neutral O atom interacting with a neutral Rh atom in vacuum, lowest electronic state found, relative to the separate atoms; scalar-relativistic ωB97M-V (remark: not checked against measurements); pair potential V(r) at r = 0.45 Å 978.3 eV; pair potential V(r) at r = 0.5 Å 723.3 eV; pair potential V(r) at r = 0.6 Å 390.3 eV; pair potential V(r) at r = 0.7 Å 210.8 eV; pair potential V(r) at r = 0.8 Å 116.5 eV; pair potential V(r) at r = 0.9 Å 65.69 eV
HfC (hafnium carbide) (Fm-3m); RPBE on rescaled r2SCAN geometries; E_form -0.98 eV/atom [experimental value: formation enthalpy = -230.3 kJ/mol, or -1.193 eV/atom (B1, 298 K)]
clean Ge(001)-(2×1) surface, reaction BH3(g) → BH2* + H* (dissociative adsorption; BH2 goes to the Ge atom and H to the Si atom) at the two atoms of one dimer (bare Ge and bare Si), 2.56 nm² cell; HSE06-D3(BJ)//r2SCAN+rVV10 (remark: r2SCAN+rVV10 missed its lab check on barriers); activation energy from the adsorbed state 0.13 eV; relative energy of the transition state (zero = separated reactants) -1.63 eV
hydrolysis of Ga(OH)2(H2O)–PH2 (a cluster mimicking GaP) at the Ga–P bond promoted by NH3(aq), 3 further explicit waters, etchant at 1 mol/L, hydrolysis; ωB97M-V/C-PCM//B3LYP-D4 (remark: this method missed its lab check; the metal has fewer neighbors than in many solids, so may react far more easily than its film; the metal may hold too few waters; ωB97M-V's barriers on metals are below measured ones); free energy of activation ΔG_act (25 °C, max. rise from reactants or any prior minimum) 90.3 kJ mol⁻¹; per-bond log10 TST rate (rate in s⁻¹) for 1 M etchant at T = 25 °C -3.0
dissociation of adsorbed MoO(NH3)Cl4 into adsorbed MoO(NH2)Cl4 and H on Mo/N-terminated β-Mo2N(001); RPBE//rev-vdW-DF2 (remark: this method puts whole depositions too far uphill); energy of reaction with all species adsorbed separately 0.68 eV
gas-phase reaction NbCl5(CO)⁻ → NbCl4(CO) + Cl⁻; ωB97M-V//ωB97X-D3(BJ) (remark: not checked against measurements); dissociation energy D_0 2.58 eV
a-InGaZnO4 at a low density of 4.75 g/cm³, Ga atom (neighbours O at 1.83, 1.89, 1.90, 2.02 and 2.12 Å; nearest metal Zn at 2.90 Å), defect-free, quenched sample 6; r²SCAN (remark: not checked against measurements; a learned potential made the glass); initial-state Ga 1s core-level binding energy shift relative to the Ga average in the defect-free film -0.12 eV
the aqueous cleavage of the Ge-O bond of GeF3-OGe(OH)3 (a cluster model of GeO2) by F⁻, 3 further explicit waters, etchant at 1 mol/L, associative path; ωB97M-V/C-PCM//B3LYP-D4 (remark: this method missed its lab check); free energy of activation ΔG_act (25 °C, max. rise from reactants or any prior minimum) 41.3 kJ mol⁻¹; per-bond log10 TST rate (rate in s⁻¹) for 1 M etchant at T = 25 °C 5.6
amorphous HfOF2 model, reaction Hf* + F* + SiCl4(g) → HfCl* + SiFCl3(g) at a top Hf atom (originally bonded to 6 F), 1.39 nm² cell; r2SCAN+rVV10 (remark: not checked against measurements; one site of one small amorphous model); reaction energy ΔE for taking up the ligand -0.28 eV
C (Fd-3m), F on C's site, charge -1, 2 unpaired electrons, no free-carrier scattering; HSE06 (partly with r2SCAN force constants) + T-matrix and Boltzmann transport (remark: the same calculation in r2SCAN missed its lab check on dopants that give free carriers; leaves out scattering by the defect's spin or reorientation; from a small supercell, whose images affect the defect strongly); defect concentration for a 10% reduction in lattice thermal conductivity at 300 K 1.6e+18 cm⁻³; defect concentration for a 50% reduction in lattice thermal conductivity at 300 K 2.2e+19 cm⁻³
Ir (iridium) (Fm-3m), unsupported nanowire of diameter 0.82 nm with its axis along [110], made, 10 atoms per repeat; r²SCAN; N_broken/N_bulk for bonds no longer than 3.27 Å in the ideal cut 30 %; fraction of undercoordinated atoms in the ideal bulk-cut structure 80 %
TaNCl3* dissociation to TaNCl2* + Cl* over ε-TaN(10-11) with N termination; r2SCAN+rVV10//rev-vdW-DF2 (remark: the same calculation in rev-vdW-DF2 missed its lab check); activation energy from the adsorbed reactant 0.02 eV
Al2Ge2Sr (P-3m1), r2SCAN structure; r2SCAN + spin-orbit coupling + Boltzmann transport with a constant mean free path (remark: the same calculation in r2SCAN missed its lab check; its Fermi surface is small, so slight doping could change this greatly; it has a gap, or nearly one, in some functional, so may be no metal; the mean Hall coefficient's sign depends on the scattering that is assumed; so anisotropic that a polycrystal's value can lie far from the mean); ordinary Hall coefficient for B ∥ a and ω_cτ ≪ 1 at 295 K (R_H < 0 for electrons) -80.3 ×10⁻¹⁰ m³/C; ordinary Hall coefficient R_0 in the low-field limit (T = 295 K, H ∥ c, negative for electrons) -95.6 ×10⁻¹⁰ m³/C; ordinary R_H at 295 K (low-field limit, directional average, negative if electron-like) -85.4 ×10⁻¹⁰ m³/C
SiO2 (amorphous, dried, strained exposed Si, 1.4 free OH/nm²), tetrakis(dimethylamido)hafnium adsorbed on a full inhibitor layer of butanethiol (bound by BuSH → C4H9S* + H*; 0.7 per nm²), 1.45 nm² cell; r2SCAN+rVV10 (remark: not checked against measurements; one patch of a glass that a learned potential made; the slab has a lower form); molecular adsorption energy, E(surface + molecule) − E(surface) − E(molecule) -2.15 eV
Ga2O3 with an amorphous structure, Ga atom (neighbours O at 1.87, 1.90 and 1.90 Å; H at 1.72 Å; nearest metal Ga at 2.89 Å; 1.57 Å from the defect) at an O vacancy holding one H (charge 0; as H on metal; the missing O was bonded to 3 Ga; nearest metals Ga at 1.6 Å, Ga at 2.0 Å, Ga at 2.1 Å, Ga at 3.3 Å and Ga at 3.4 Å); r²SCAN (remark: a learned potential made the glass; this form is never the stable one in HSE06); s-orbital spin population in the atom's PAW sphere 0.030 electrons; α minus β p-electron population in the atom's PAW sphere 0.029 electrons; d-orbital spin population in the atom's PAW sphere 0.014 electrons
SiH3 adsorbate on the silicon-terminated (111) face of C54-structured TiSi2 already covered by 17.6 additional silicon atoms per square nanometer, 1.36 nm² cell; rev-vdW-DF2 (remark: this method missed its lab check on clean surfaces; the surface itself rearranges; the layer rearranges into a lower form than its reference; the layer has a lower arrangement that the search missed; the search may have missed a lower arrangement of the layer); formation energy referenced to gas-phase SiH4 and H2 -1.02 eV; change in adsorption energy relative to the clean surface (positive = weaker binding) -0.62 eV
[Cu(C3H4N2)(H2O)5]²⁺(aq) + C3H4N2(aq) ⇌ [Cu(C3H4N2)2(H2O)4]²⁺(aq) + H2O, ligand, in any protonation state: pyrazole; LC-ωPBE-D3(BJ)/SMD//B3LYP-D4 with no outer waters (remark: the same calculation in ωB97M-V/SMD missed its lab check; the method's mean absolute error on like measurements is 8.8 log units); log10 K_assoc at T = 25 °C 5.0
bare molybdenum(110), reaction Mo(cht)(CO)3 → Mo(cht)(CO)2* + CO* (Mo(cht)(CO)3 = tricarbonyl(cycloheptatriene)molybdenum) at a full inhibitor layer of 3-hexyne (bound by hexyne → C6H9* + ½ H2; 3.3 per nm²), less one molecule per cell,, 1.54 nm² cell; optB88-vdW//r2SCAN+rVV10 (remark: not checked against measurements; a spectator ligand has slipped on or left its metal); reaction energy to the adsorbed products, relative to the separated reactants -2.51 eV
amorphous HfO2 with 6.7 OH per nm², reaction O-[C3H7Cl2Si]* + Hf(NMe2)4 → O-Hf(NMe2)3* + [C3H7Cl2Si]NMe2* (Hf(NMe2)4 = tetrakis(dimethylamido)hafnium) at a full inhibitor layer of trichloro(propyl)silane (bound by Si(nPr)Cl3 + H* → SiC3H7Cl2* + HCl; 2.5 per nm²), less one molecule per cell,, 1.19 nm² cell; optB88-vdW//r2SCAN+rVV10 (remark: not checked against measurements; one patch of a glass that a learned potential made); reaction energy to the adsorbed products, relative to the separated reactants -1.27 eV
SiH adsorbed on Si-terminated PtSi(011) (axes b < a < c); optB88-vdW//rev-vdW-DF2 (remark: the same calculation in rev-vdW-DF2 missed its lab check); formation energy referenced to gas-phase SiH4 and H2 -0.19 eV
a-Al2O3 functionalized with OH at 7.2 groups/nm², Mg atom (bonded to 2 C, and to 4 O of the surface) of intact adsorbed MgCp2, coverage 0.90 per nm²; HSE06 ΔSCF on r2SCAN+rVV10 geometries (remark: its lab check passed, but had no case like this; one small patch, and a learned potential made the glass; the surface is metastable, as it has a lower form; partly dissociated, with a bond stretched by over 18%; its calibration, in a metal, may not carry over; a bond of the surface opens); Mg 2p3/2 XPS peak position on a binding-energy scale zeroed at the adsorbate-free surface's vacuum level and calibrated with one measured line 55.61 eV
2H-aluminum nitride, As_N defect; r2SCAN with HSE06 band edges (remark: such peaks were too low in GaN); free-to-bound emission peak (radiative electron capture, initial q = +1) 3.54 eV
the gas-phase dissociative ionization e⁻ + BCl2(NCO) → BCl(NCO) + Cl⁺ + 2 e⁻; CCSD(T)//ωB97X-D3(BJ) (remark: not checked against measurements); thermodynamic energy threshold E_thr at 0 K 17.97 eV
substitutional Sb (Ru site, 4.2 Å deep) in Ru/Si-terminated RuSi(110) (CsCl prototype); RPBE on rescaled rev-vdW-DF2 geometries (remark: the same calculation in rev-vdW-DF2 missed its lab check on pure metals); substitutional incorporation energy (Sb source: gaseous SbH3 minus 3/2 H2, Ru sink: crystalline Ru) 4.44 eV